Computed values

Formula, Case, Theory, Remark, Isotropic hyperfine parameter a(⁶⁹Ga) [MHz], Dipolar hyperfine coupling T(⁶⁹Ga) (A∥ = A_iso + 2T) [MHz]
alpha-GaN, "molybdenum replacing gallium, charge +1, spin 1, about C3v symmetry, nucleus: Ga with 4 N at 1.94 to 1.98 Å, 3.27 Å from the atom with the most spin, mean of 3 alike", PBEsol on HSE06 geometries, the isotropic part lacks core polarization, 41.4, 2.38
beta-Ga2O3, "defect pair of zinc replacing gallium and a hydrogen interstitial, charge +1, spin 1/2, on the Ga site with 4 O at a mean 1.84 Å, about C1 symmetry, nucleus: Ga with 4 O at 1.81 to 1.91 Å, 1.91 Å from the atom with the most spin", r2SCAN on HSE06 geometries, the isotropic part lacks core polarization; in a test radical the isotropic part was over 25% off the all-electron value, -65.6, -1.26